GaAl₂ [P3̄m1, #164], -1.5% uniaxial deformation along [0001] | r²SCAN (remark: doubtful) | energy relative to the unstrained cell 1.621 meV/atom
MoO₃, freestanding sheet, under an in-plane biaxial strain of +1% | PET-MAD-S 1.6 (machine-learned potential) | energy relative to the unstrained cell 1.614 meV/atom | mean in-plane stress, positive in tension 1.392 N/m
TaTe₄ [P4/mcc, #124], under biaxial strain of -1.2% in the (001) plane | PET-MAD-S 1.6 (machine-learned potential) | energy relative to the unstrained cell 2.266 meV/atom | mean in-plane stress, positive in tension -1.023 GPa
rutile TiO₂ [P4₂/mnm, #136], +2% uniaxial deformation along [001] | Buckingham (force field) | energy relative to the unstrained cell 4.496 meV/atom | uniaxial stress, positive in tension 7.117 GPa
GaS [P-6m2], +3% biaxial strain in the (0001) plane | CHGNet 0.3.0+D3(BJ) (machine-learned potential) | energy relative to the unstrained cell 11.79 meV/atom | mean in-plane stress, positive in tension 2.970 GPa
wurtzite HgTe, under biaxial strain of +1.2% in the (112̄0) plane | BLYP | energy relative to the unstrained cell 1.718 meV/atom | mean in-plane stress, positive in tension 0.586 GPa
Al3PAs2 [P3m1], +3% shear strain between [11-20] and [0001] | GFN1-xTB (tight binding) | energy relative to the unstrained cell 1.583 meV/atom | shear stress 0.784 GPa
W₄MoN₅ [P6̄m2, #187], +1% axial strain along [0001] at fixed cross-section | MACE-MPA-0 (machine-learned potential) | energy relative to the unstrained cell 2.879 meV/atom | uniaxial stress, positive in tension 9.208 GPa
WMo7N8 [P3m1], +1% biaxial strain in the (0001) plane, other dimensions held | r²SCAN (remark: doubtful) | energy relative to the unstrained cell 4.644 meV/atom
LaAu₂Si₂ [I4/mmm, #139], under biaxial strain of -1% in the (001) plane | PET-MAD-S 1.6 (machine-learned potential) | energy relative to the unstrained cell 2.097 meV/atom | mean in-plane stress, positive in tension -1.770 GPa
Mn₃CoSi₄ [R3, #146], -3% axial strain along [0001] at fixed cross-section | PET-OMat-S (machine-learned potential) | energy relative to the unstrained cell 12.38 meV/atom | uniaxial stress, positive in tension -12.24 GPa
ilmenite-type MnGeO₃, (0001)-plane biaxial strain: +2.4%, cell clamped out of plane | GGA-PBEsol (remark: doubtful) | energy relative to the unstrained cell 15.67 meV/atom